We ran PBE on Hf substituting for Zr (site 2 of 2) in Zr2GeSiO8 (space group I-4) (1 in 4) (remark: doubtful) and found that its lattice constant c is 10.63 Å and its change in volume per atom is -0.165 %.
When KLiTaNbO6 (space group R3, no. 146) is calculated with mBJ, the hole mass (harmonic mean over directions) is 2.041 m_e.
When MoSSe (space group P-3m1, no. 164) is calculated with PBE+D3(BJ), the lattice constant a is 3.211 Å, the lattice constant c is 12.40 Å, the density is 6.211 g/cm³, the mean distance to the nearest neighbour is 2.444 Å and the mean spacing of the layers is 6.199 Å.
When Bi at the Sn position in PbSnI4 (space group R-3m, no. 166) (1 in 4) is calculated with PBE+D3(BJ), the lattice constant a is 4.573 Å, the lattice constant c is 41.31 Å, the mean distance from the doped site to its 6 nearest neighbours is 3.186 Å and the change in volume per atom is 1.081 %.
We ran MACE-MPA-0 (machine-learned potential) on ScInGa3AlN6 (space group Cm) and found that its energy of formation is -0.70 eV per atom.
When a (110) slab of Rb2KScH6 (space group Fm-3m, no. 225) (6.5 Å film) is calculated with PBE, the surface energy is 0.25 J/m².
When HZO (space group I-4m2, no. 119) is calculated with HSE06, the theoretical band gap is 5.67 eV.
When In4Ga4As7P (space group Pm) is calculated with PET-OMAD-S+D3(BJ) (machine-learned potential), the energy of formation is -0.19 eV per atom.
We ran PBE on a neutral B vacancy in NiB (space group Cmcm) (24-atom cell, B-rich) and found that its defect formation energy is 0.15 eV.
When the (11-20) surface of SrAlGe (space group P-6m2) (8.6 Å film) is calculated with PBEsol+SOC, the density of states within about 0.2 eV of the Fermi level is 0.500 states/eV per atom.
When H4SnN2F2 (space group C2/m) is calculated with vdW-DF-C09, the theoretical band gap is 3.28 eV.
When Sb at the Sn position (site 1 of 3) in Sn5Ge11 (space group Pmm2, no. 25) (1 in 10) is calculated with r2SCAN+SOC (remark: doubtful: it includes the strain energy of another functional's geometry), the substitution energy is 0.52 eV.
When Zn5S3Te2 (space group C2) is calculated with SevenNet-0 (machine-learned potential), the volume is 23.7 Å³ per atom.
When a neutral O interstitial in L10 PdPt (32-atom cell, Pt-rich) is calculated with r2SCAN+D3(BJ)-ATM, the defect formation energy is 1.18 eV.
When NbWS2Se2 (space group Pm, no. 6) is calculated with LDA (remark: doubtful: it includes the strain energy of another functional's geometry), the energy of formation is -0.91 eV per atom.
When AlBN2 (space group Cm, no. 8) is calculated with SevenNet-0 (machine-learned potential), the energy of formation is -1.10 eV per atom.